DFT results

Compound & System & Method & Remark & Formation energy shift for q = +1 at E$_{F}$ = E$_{V}$ under -2% in-plane biaxial strain on (001), energetically preferred orientation [meV] & Formation energy shift for q = +1 at E$_{F}$ = E$_{V}$ under +2% in-plane biaxial strain on (001), energetically preferred orientation [meV] & Formation energy at -1% strain under [110] uniaxial stress relative to the unstrained crystal, charge state +1, energetically most favourable orientation, Fermi level at the valence band maximum [meV] \\
\hline
silicon & complex of Zn on a lattice site and an interstitial Co atom, ground-state configuration in each charge state & HSE06 & the spin is unsure; a charge isn't stable at this strain & 125 & 28 & 57 \\